DFT results

SeS2 (selenium disulphide) (space group P1, No. 1) / r2SCAN and r2SCAN+rVV10 (remark: signs depend on the cell's orientation) / Pockels coefficient r11 0.97 pm/V / Pockels coefficient r12 0.96 pm/V / Pockels coefficient r61 0.93 pm/V / Pockels coefficient r32 -0.77 pm/V / Pockels coefficient r43 -0.63 pm/V / Pockels coefficient r53 -0.63 pm/V
Sr2ZnSbAs (space group Cmc2_1, No. 36) / r2SCAN and r2SCAN+rVV10 (remark: signs depend on the cell's orientation) / Pockels coefficient r51 -1.46 pm/V / Pockels coefficient r23 -1.04 pm/V / Pockels coefficient r13 -0.82 pm/V / Pockels coefficient r33 -0.20 pm/V / Pockels coefficient r42 0.10 pm/V
Y4Al4O11 (space group P1, No. 1) / DFT-r2SCAN (remark: signs depend on the cell's orientation) / Pockels coefficient r33 2.06 pm/V / Pockels coefficient r23 -1.48 pm/V / Pockels coefficient r11 1.08 pm/V / Pockels coefficient r61 -0.93 pm/V / Pockels coefficient r13 -0.91 pm/V / Pockels coefficient r51 0.71 pm/V
Zr7O11N2 (space group P1, No. 1) / DFT-r2SCAN (remark: signs depend on the cell's orientation) / Pockels coefficient r12 -0.64 pm/V / Pockels coefficient r52 -0.64 pm/V / Pockels coefficient r63 -0.60 pm/V / Pockels coefficient r21 -0.38 pm/V / Pockels coefficient r53 -0.38 pm/V / Pockels coefficient r41 -0.34 pm/V
CaZn2WN4 (space group Pmn2_1, No. 31) / DFT-r2SCAN (remark: signs depend on the cell's orientation) / Pockels coefficient r13 -2.41 pm/V / Pockels coefficient r33 2.24 pm/V / Pockels coefficient r51 -2.11 pm/V / Pockels coefficient r42 -0.79 pm/V / Pockels coefficient r23 -0.62 pm/V
rhombohedral barium metatitanate / DFT-r2SCAN (remark: signs depend on the cell's orientation) / Pockels coefficient r33 -24.7 pm/V / Pockels coefficient r51 -18.1 pm/V / Pockels coefficient r13 -10.8 pm/V / Pockels coefficient r22 2.94 pm/V
Sr4SnS5 (space group I4) / r2SCAN and r2SCAN+rVV10 (remark: signs depend on the cell's orientation) / Pockels coefficient r33 -11.1 pm/V / Pockels coefficient r51 -2.18 pm/V / Pockels coefficient r13 -0.98 pm/V / Pockels coefficient r41 0.43 pm/V
Y2GeWO8 (space group I-4, No. 82) / DFT-r2SCAN (remark: signs depend on the cell's orientation) / Pockels coefficient r41 -3.19 pm/V / Pockels coefficient r63 -2.72 pm/V / Pockels coefficient r13 -1.91 pm/V / Pockels coefficient r51 -1.09 pm/V
MgAlON (space group Pca2_1, No. 29) / DFT-r2SCAN (remark: signs depend on the cell's orientation) / Pockels coefficient r33 -2.64 pm/V / Pockels coefficient r23 1.03 pm/V / Pockels coefficient r13 1.01 pm/V / Pockels coefficient r42 0.81 pm/V / Pockels coefficient r51 0.75 pm/V
AgInSnSe4 (space group I-4) / r2SCAN and r2SCAN+rVV10 (remark: signs depend on the cell's orientation) / Pockels coefficient r41 -6.00 pm/V / Pockels coefficient r63 -5.20 pm/V / Pockels coefficient r51 3.08 pm/V / Pockels coefficient r13 2.48 pm/V
La3Si2O7Cl3 (space group P2_1, No. 4) / DFT-r2SCAN (remark: signs depend on the cell's orientation) / Pockels coefficient r61 0.49 pm/V / Pockels coefficient r12 0.11 pm/V
Mg3HgSe4 (space group Pmn21) / r2SCAN and r2SCAN+rVV10 (remark: signs depend on the cell's orientation) / Pockels coefficient r33 -3.59 pm/V / Pockels coefficient r13 2.21 pm/V / Pockels coefficient r51 1.86 pm/V / Pockels coefficient r23 1.74 pm/V / Pockels coefficient r42 1.60 pm/V
K3B3O4(OH)4·2H2O (space group Cmc21) / DFT-r2SCAN (remark: signs depend on the cell's orientation) / Pockels coefficient r33 -1.40 pm/V / Pockels coefficient r42 0.82 pm/V / Pockels coefficient r23 0.56 pm/V / Pockels coefficient r13 0.52 pm/V / Pockels coefficient r51 0.10 pm/V
Bi4MgO8 (space group P1, No. 1) / DFT-r2SCAN (remark: signs depend on the cell's orientation) / Pockels coefficient r62 -2.41 pm/V / Pockels coefficient r41 -1.99 pm/V / Pockels coefficient r52 -1.61 pm/V / Pockels coefficient r21 1.45 pm/V / Pockels coefficient r53 -1.31 pm/V / Pockels coefficient r12 -1.24 pm/V
Na2MgGeO4 (space group Pc, No. 7) / DFT-r2SCAN (remark: signs depend on the cell's orientation) / Pockels coefficient r11 -1.15 pm/V / Pockels coefficient r31 0.61 pm/V / Pockels coefficient r53 0.51 pm/V / Pockels coefficient r62 0.40 pm/V / Pockels coefficient r21 0.39 pm/V / Pockels coefficient r51 0.29 pm/V
RhSi3P3 (space group P2_1, No. 4) / DFT-r2SCAN (remark: signs depend on the cell's orientation) / Pockels coefficient r43 0.08 pm/V / Pockels coefficient r61 -0.03 pm/V
YP3O9 (yttrium polyphosphate) (space group Cc, No. 9) / DFT-r2SCAN (remark: signs depend on the cell's orientation) / Pockels coefficient r42 -0.90 pm/V / Pockels coefficient r23 -0.82 pm/V / Pockels coefficient r11 -0.45 pm/V / Pockels coefficient r33 0.40 pm/V / Pockels coefficient r13 0.34 pm/V / Pockels coefficient r21 -0.21 pm/V
Hg2GeSe4 (space group I-4, No. 82) / r2SCAN and r2SCAN+rVV10 (remark: signs depend on the cell's orientation) / Pockels coefficient r63 -11.0 pm/V / Pockels coefficient r41 -6.99 pm/V / Pockels coefficient r51 1.94 pm/V / Pockels coefficient r13 0.91 pm/V
Na3Sr(CO3)(PO4) (space group P2_1, No. 4) / DFT-r2SCAN (remark: signs depend on the cell's orientation) / Pockels coefficient r22 1.26 pm/V / Pockels coefficient r41 -0.45 pm/V / Pockels coefficient r32 0.43 pm/V / Pockels coefficient r61 -0.41 pm/V / Pockels coefficient r63 -0.30 pm/V / Pockels coefficient r52 0.27 pm/V
Zn3In2Se6 (space group R3) / r2SCAN and r2SCAN+rVV10 (remark: signs depend on the cell's orientation) / Pockels coefficient r33 -5.37 pm/V / Pockels coefficient r13 2.17 pm/V / Pockels coefficient r51 1.53 pm/V / Pockels coefficient r11 -0.16 pm/V / Pockels coefficient r41 0.12 pm/V / Pockels coefficient r22 -0.07 pm/V
Cu2CdSiSe4 (space group I-42m) / DFT-r2SCAN (remark: signs depend on the cell's orientation) / Pockels coefficient r41 2.68 pm/V / Pockels coefficient r63 2.50 pm/V
RbSr(CO3)F (space group P-6m2, No. 187) / DFT-r2SCAN (remark: signs depend on the cell's orientation) / Pockels coefficient r22 -3.26 pm/V
InTe (indium(II) telluride) (space group R3m, No. 160) / r2SCAN and r2SCAN+rVV10 (remark: signs depend on the cell's orientation) / Pockels coefficient r22 -3.54 pm/V / Pockels coefficient r33 0.48 pm/V / Pockels coefficient r51 0.47 pm/V / Pockels coefficient r13 0.35 pm/V
SrCaSi2P4 (space group I-4) / DFT-r2SCAN (remark: signs depend on the cell's orientation) / Pockels coefficient r63 -4.35 pm/V / Pockels coefficient r41 -1.64 pm/V / Pockels coefficient r13 1.21 pm/V / Pockels coefficient r51 0.38 pm/V